formula & space group & system & method & remark & result \\
\hline
trigonal K1 N3 Zr2 & P-3m1, #164 & - & DFT-HSE06 & - & formation energy -1.4 eV/atom \\
tetragonal Si4 Ta1 W1 & P4/mmm, #123 & (111) slab & DFT-r2SCAN & - & electron work function 4.1 eV \\
Na3Ge3TaSi2O14 & P1 & - & DFT-HSE06 & - & calculated smallest valence-to-conduction band separation at the same k-point 5.70 eV; calculated SOC-corrected band gap 5.70 eV \\
tetragonal Al1 V1 Zn2 & P4/mmm, #123 & - & DFT-r2SCAN & - & magnetic moment 0.0 Bohr magnetons per atom \\
monoclinic Ca2 O4 Ti1 & P2$_{1}$/c, #14 & - & DFT-r2SCAN & - & formation energy -3.3 eV/atom \\
trigonal Bi3 Br4 Mg2 & P3, #143 & - & r2SCAN+rVV10 & with spin-orbit coupling & formation energy ΔE$_{cp}$ relative to the most competing phases 42 meV atom⁻¹ \\
tetragonal Fe4 Ni5 Te4 & I4/m, #87 & - & DFT-r2SCAN & - & elastic shear modulus 27 GPa; modulus of elasticity 71 GPa \\
rhombohedral Al1 Ge3 La1 O9 & R-3, #148 & - & DFT-r2SCAN & - & volume per atom 11 Å^3/atom \\
tetragonal K$_{5}$H(CN$_{2}$)$_{2}$ & P4/ncc, #130 & - & r2SCAN+rVV10 & - & magnetic moment 0.0 Bohr magnetons per atom \\
trigonal B30 Bi1 Hg1 Sc5 Zr11 & P3m1, #156 & - & DFT-r2SCAN & - & formation energy -1.0 eV/atom \\
rhombohedral Hf4 N5 Rb1 & R-3m, #166 & - & DFT-PBEsol & - & formation energy -1.6 eV/atom \\
tetragonal Ge10 Ir4 Lu5 & P4/mbm, #127 & - & DFT-r2SCAN & - & elastic shear modulus 56 GPa; modulus of elasticity 147 GPa \\
CsSbSe2 & C2/c & Sn on Sb's site & derived from HSE06, and from the study of a defect (r2SCAN, against HSE06's band edges, with one trapped carrier's self-interaction removed) & - & energy separation between the dopant's acceptor level and the closer band edge 1.23 eV \\
monoclinic ordered In$_{0.5}$Al$_{0.5}$Cl$_{2}$ & P2$_{1}$/c, #14 & - & DFT-HSE06 & - & calculated energy band gap 5.0 eV \\
tetragonal I1 Pd4 Rh1 Zn1 & P4/mmm, #123 & - & DFT-r2SCAN & - & largest atom-resolved magnetic moment 0.49 Bohr magnetons; magnetisation μ$_{0M}$ 0.00 T; absolute value of the spin polarization at E$_{F}$ 0.00 %; min(E$_{non}$-FM) − E$_{FM}$ -6.5 meV per magnetic atom \\
Pb9Bi8Te9 & Amm2 & (010) surface & r2SCAN+rVV10 & - & surface energy per unit area 0.2 J m-2 \\
orthorhombic C4 Ru1 Sc3 & Immm, #71 & (101) slab & DFT-PBEsol & - & electron work function 2.8 eV \\
tetragonal Ga2 Ge1 S1 & P-4m2, #115 & - & DFT-r2SCAN & - & calculated energy band gap 0.4 eV \\
monoclinic C8 Hf3 Mo4 Ta1 & P2/m, #10 & - & DFT-r2SCAN & - & bulk modulus 313 GPa \\
trigonal Hf2 In1 S6 Sb1 & P-31m, #162 & (0001) slab & DFT-r2SCAN & - & surface energy per unit area 0.1 J m-2 \\
tetragonal Al2 Mg5 Se4 Te4 & I-4m2, #119 & - & r2SCAN+rVV10 & - & bulk modulus 35 GPa \\
cubic Co1 O4 Sc2 & Fd-3m, #227 & - & r2SCAN+U & - & volume per atom 12 Å^3/atom \\
monoclinic Bi1 Cu1 O2 & P2$_{1}$/m, #11 & - & r2SCAN+U & - & elastic shear modulus 18 GPa; modulus of elasticity 46 GPa \\
tetragonal Ba3 O7 Pb2 & P4$_{2}$/mnm, #136 & element: O & DFT-r2SCAN & - & E$_{f}$(V_O) at the surface 2.60 eV \\